We ran r2SCAN+rVV10 on perovskite-phase CaTiO3 with Pb occupying 6 of the Ca sites in 8 formula units (one quasi-random cell, stress-free, space group Pmm2) (remark: not checked against measurements; functionals give different forms of the perovskite cell) and found that its proportion of the valence band edge derived from oxygen states is 0.64, its proportion of the valence band edge derived from lead states is 0.33 and its Ti-projected weight of the conduction band edge is 0.98.
When a Ruddlesden-Popper Sr5Ti4O13 supercell (2 f.u.) in which Pb replaces 2 of the Sr atoms (lowest-energy configuration found, relaxed to zero stress, space group P-1) is calculated with r2SCAN+rVV10 (remark: not checked against measurements), the proportion of the valence band edge derived from oxygen states is 0.68, the proportion of the valence band edge derived from lead states is 0.28 and the Ti-projected weight of the conduction band edge is 0.93.